{"formula": "TaNiSi(1 0 1) slab", "sg": "#62", "xc": "RPBE", "remark": "on (101), next to Ni, Si and Ta", "E_ads(dissociated N₂, adjacent fragments, RPBE) [eV]": -2.08}